Computed values

- zinc-blende GeSi (space group F-43m), interstitial Au, ordered model, charge +1: hybrid DFT (HSE06) distance between Au and its 3 nearest Si neighbours 2.45 angstrom, distance between Au and its 3 nearest Ge neighbours 2.54 angstrom